CaAlC2 (P1) | r2SCAN+rVV10 | density 2.88 g cm⁻³ | decomposition energy ΔEd (compound minus competing phases) 63 meV/atom | crystal binding energy relative to isolated atoms 5.61 eV per atom
triclinic B44C3 (P1, no. 1) | r²SCAN | density 2.50 g cm⁻³ | decomposition energy ΔEd (compound minus competing phases) 62 meV/atom | crystal binding energy relative to isolated atoms 6.27 eV per atom
Li7Nb12O24 (P-1) | r²SCAN | density 5.49 g cm⁻³ | decomposition energy ΔEd (compound minus competing phases) 75 meV/atom | crystal binding energy relative to isolated atoms 6.23 eV per atom | density of states at the Fermi energy 0.14 per eV per atom
tetragonal Cs4(OCN)Cl3 (I4mm, no. 107) | r²SCAN | density 3.67 g cm⁻³ | decomposition energy ΔEd (compound minus competing phases) 40 meV/atom | crystal binding energy relative to isolated atoms 3.94 eV per atom
monoclinic SrYGaTe4 (P21/m, no. 11) | r²SCAN | density 4.85 g cm⁻³ | decomposition energy ΔEd (compound minus competing phases) 83 meV/atom | crystal binding energy relative to isolated atoms 3.81 eV per atom
hexagonal Ba2SmMgN3 (P-6m2, no. 187) | r²SCAN | density 5.88 g cm⁻³ | decomposition energy ΔEd (compound minus competing phases) 245 meV/atom
monoclinic GaAl3Te6 (C2/m, no. 12), spin-paired calculation | r2SCAN+rVV10 | density 4.94 g cm⁻³ | crystal binding energy relative to isolated atoms 3.37 eV per atom
La2TiWS6 (P21) | r2SCAN+rVV10 | density 5.87 g cm⁻³ | decomposition energy ΔEd (compound minus competing phases) 108 meV/atom | crystal binding energy relative to isolated atoms 5.81 eV per atom
ZnGaSi2P4 (R-3m) | r2SCAN+rVV10 | density 4.16 g cm⁻³ | decomposition energy ΔEd (compound minus competing phases) 367 meV/atom | crystal binding energy relative to isolated atoms 3.57 eV per atom | density of states at the Fermi energy 0.27 per eV per atom
rhombohedral Cr6B (R-3m, no. 166) | r²SCAN | density 6.68 g cm⁻³ | decomposition energy ΔEd (compound minus competing phases) 271 meV/atom | crystal binding energy relative to isolated atoms 3.72 eV per atom | density of states at the Fermi energy 0.13 per eV per atom
Sr3RhO5 (P21/m) | r²SCAN | density 5.53 g cm⁻³ | decomposition energy ΔEd (compound minus competing phases) 63 meV/atom | crystal binding energy relative to isolated atoms 5.12 eV per atom | density of states at the Fermi energy 0.13 per eV per atom
Cr2Si (P31m) | r²SCAN | density 5.71 g cm⁻³ | decomposition energy ΔEd (compound minus competing phases) 68 meV/atom | crystal binding energy relative to isolated atoms 4.01 eV per atom | density of states at the Fermi energy 0.45 per eV per atom
orthorhombic CaCr2S4 (Pnma, no. 62) | r²SCAN | density 3.60 g cm⁻³ | decomposition energy ΔEd (compound minus competing phases) -7 meV/atom | crystal binding energy relative to isolated atoms 4.44 eV per atom
hexagonal IrCuSi2 (P-6m2, no. 187) | r²SCAN | density 8.82 g cm⁻³ | decomposition energy ΔEd (compound minus competing phases) 177 meV/atom | crystal binding energy relative to isolated atoms 5.38 eV per atom | density of states at the Fermi energy 0.37 per eV per atom
NiS2 (Pbca), no spin | r2SCAN+rVV10 | density 4.22 g cm⁻³ | crystal binding energy relative to isolated atoms 4.05 eV per atom | density of states at the Fermi energy 0.112 per eV per atom [experiment: NiS2 (vaesite, pyrite type, Pa-3): density 4.45 g/cm³ (X-ray density from cell)]
tetragonal magnesium indium telluride (I-42m, no. 121) | r2SCAN+rVV10 | density 5.17 g cm⁻³ | decomposition energy ΔEd (compound minus competing phases) -7 meV/atom | crystal binding energy relative to isolated atoms 3.05 eV per atom [experiment: density 5.39 g/cm³ (β-Cu2HgI4 type)]
monoclinic KLiHgGe (P21/m, no. 11) | r²SCAN | density 4.28 g cm⁻³ | decomposition energy ΔEd (compound minus competing phases) 135 meV/atom | crystal binding energy relative to isolated atoms 1.90 eV per atom
monoclinic ScSb3Te6 (P21/m, no. 11) | r2SCAN+rVV10 | density 5.82 g cm⁻³ | decomposition energy ΔEd (compound minus competing phases) 57 meV/atom | crystal binding energy relative to isolated atoms 3.16 eV per atom
rhombohedral Al2SbAs (R3m, no. 160) | r2SCAN+rVV10 | density 4.02 g cm⁻³ | decomposition energy ΔEd (compound minus competing phases) 44 meV/atom | crystal binding energy relative to isolated atoms 3.71 eV per atom
rhombohedral Sr3PtC2 (R3m, no. 160) | r²SCAN | density 5.34 g cm⁻³ | crystal binding energy relative to isolated atoms 4.59 eV per atom | density of states at the Fermi energy 0.139 per eV per atom
Li5N (Pmmm) | r²SCAN | density 0.93 g cm⁻³ | decomposition energy ΔEd (compound minus competing phases) 11 meV/atom | crystal binding energy relative to isolated atoms 2.40 eV per atom | density of states at the Fermi energy 0.14 per eV per atom
monoclinic Ag2VO(SO4)2 (Cc, no. 9) | r2SCAN+U+rVV10 | density 4.48 g cm⁻³ | decomposition energy ΔEd (compound minus competing phases) 38 meV/atom
monoclinic Sn2VO4F (P21/c, no. 14) | r2SCAN+rVV10 | density 5.76 g cm⁻³ | decomposition energy ΔEd (compound minus competing phases) 31 meV/atom | crystal binding energy relative to isolated atoms 5.21 eV per atom | density of states at the Fermi energy 0.08 per eV per atom
orthorhombic FeB7 (Imm2, no. 44) | r²SCAN | density 3.52 g cm⁻³ | decomposition energy ΔEd (compound minus competing phases) 110 meV/atom | crystal binding energy relative to isolated atoms 5.96 eV per atom | density of states at the Fermi energy 0.08 per eV per atom
trigonal Sn2Sb2Se5 (P-3m1, no. 164) | optB86b-vdW | density 5.96 g cm⁻³ | decomposition energy ΔEd (compound minus competing phases) 2 meV/atom | density of states at the Fermi energy 0.00 per eV per atom
Ti2Zn3Sn (Cmmm) | r²SCAN | density 6.98 g cm⁻³ | decomposition energy ΔEd (compound minus competing phases) 65 meV/atom | crystal binding energy relative to isolated atoms 3.07 eV per atom | density of states at the Fermi energy 0.50 per eV per atom
TiMo2Be2C4 (R-3m) | r²SCAN | density 6.29 g cm⁻³ | crystal binding energy relative to isolated atoms 6.42 eV per atom | density of states at the Fermi energy 0.065 per eV per atom
orthorhombic BaPt5In2 (Cmc21, no. 36) | r²SCAN | density 13.44 g cm⁻³ | decomposition energy ΔEd (compound minus competing phases) 73 meV/atom | crystal binding energy relative to isolated atoms 5.02 eV per atom | density of states at the Fermi energy 0.45 per eV per atom
orthorhombic Tl2WSe4 (Pnma, no. 62) | r²SCAN | density 6.69 g cm⁻³ | crystal binding energy relative to isolated atoms 3.65 eV per atom
tetragonal LaCuZrN2 (P4/mmm, no. 123) | r²SCAN | density 6.15 g cm⁻³ | decomposition energy ΔEd (compound minus competing phases) 261 meV/atom | crystal binding energy relative to isolated atoms 5.76 eV per atom | density of states at the Fermi energy 0.24 per eV per atom
hexagonal VRuAs (P-62m, no. 189) | r²SCAN | density 8.59 g cm⁻³ | decomposition energy ΔEd (compound minus competing phases) 30 meV/atom | crystal binding energy relative to isolated atoms 5.05 eV per atom | density of states at the Fermi energy 0.55 per eV per atom
orthorhombic Sr3Al5P (Pmmn, no. 59) | r²SCAN | density 3.10 g cm⁻³ | decomposition energy ΔEd (compound minus competing phases) 25 meV/atom | crystal binding energy relative to isolated atoms 3.49 eV per atom | density of states at the Fermi energy 0.21 per eV per atom